Computed values

HSE06 gives Cu at the Au position (site 1 of 3) in Ba3Au4 (R-3, #148) (sublattice concentration 1/16) an electronic density of states near the Fermi level (within about 0.4 eV) of 0.504 states/eV per atom.
HSE06 gives As at the Mo position in molybdenum diphosphide (MoP2) (Cmc21, #36) (8.33% As doping) an electronic density of states near the Fermi level (within about 0.4 eV) of 0.115 states/eV per atom.
PBEsol predicts that P at the C position (next to 1 Si) in SnSi4C3Ge2 (P3m1, #156) (sublattice concentration 1/9) has an electronic density of states near the Fermi level (within about 0.4 eV) of 0.223 states/eV per atom.
PBEsol gives neutral Ne at an interstitial site in Ag2GaAl6 (C2/m, #12) (27-atom host supercell) an electronic density of states near the Fermi level (within about 0.4 eV) of 0.337 states/eV per atom.